Simulation summary

Crystal & Symmetry & System & Theory & Remark & Result & observed \\
\hline
CoCu & P-6m2 & (11-20) surface, 7.4 Å film & PBEsol & - & work function 4.53 eV & - \\
HfNb₂CN₂ & P3̄m1, #164 & Na_Hf, 1 in 4 & PBEsol & - & cell parameter a 3.144 Å; lattice constant c 7.684 Å; average distance from the dopant site to its 6 nearest neighbors 2.293 Å; volume change per atom -0.220 % & - \\
MgAl₂S₄ & R3̄m, #166 & 2D sheet, 2 layers & PBE+D3(BJ) & - & mean nearest-neighbor separation 2.259 Å; vertical height h between the lowest and highest atoms 21.15 Å; mean spacing of neighbouring layers 12.13 Å & - \\
(101̄1)-oriented A-type Lu₂O₃ surface & P3̄m1, #164 & 8.1 Å film & HSEsol & - & ionization potential 6.65 eV & - \\
ordered Mg₀.₅Zn₀.₅O & Pm, #6 & - & PBE & - & cell parameter a 5.259 Å; b 3.040 Å; lattice constant c 7.426 Å & - \\
Zr₃MoC₄ & C2/m, #12 & Sc_Zr (site 2 of 2), 16.7% Sc & PBEsol & - & cell parameter a 10.70 Å; b 3.225 Å; lattice constant c 5.587 Å; average distance from the dopant site to its 6 nearest neighbors 2.287 Å; volume change per atom -0.815 % & - \\
BiSbTe₃ & - & neutral V_Te (next to 2 Bi and 1 Sb) in a sheet, 20-atom cell, from the pure elements & PBE & doubtful: it includes the strain energy of another functional's geometry & formation enthalpy 1.20 eV & - \\
Zn₄Sn₃GeO₁₂ & Cm, #8 & - & MACE-MPA-0 (machine-learned potential) & doubtful: the cell and its end members may not have kept one structure & formation energy referenced to the Ibam phases of ZnGeO₃ and ZnSnO₃ 3.601 meV atom⁻¹ & - \\
LiCdC₁₂ & P6/mmm, #191 & Pb_Cd, 1 in 4 & GFN1-xTB (tight binding) & - & DOS near E_F (about ±0.4 eV) 0.191 states/eV per atom & - \\
(101̄0)-oriented SiC surface & P6₃/mmc, #194 & 9.9 Å film & LDA & - & work function 6.14 eV & SiC (phase not stated): work function = 3.5 eV (apparent (Richardson) work function, thermionic emission) \\
(001)-oriented ordered Hf₀.₅Ti₀.₅O₂ surface & P2₁, #4 & 15.1 Å film & PBEsol & - & ionization potential 4.41 eV & - \\
Ta₂NiS₅ & Cmcm, #63 & 2D sheet, 2 layers & PBE+D3(BJ) & - & energy of cleavage 0.48 J m-2 & - \\